At the HSEsol level, tetragonal SnZn12Mg3Te16 in I-4m2 shows a volume of 29.8 Å³/atom.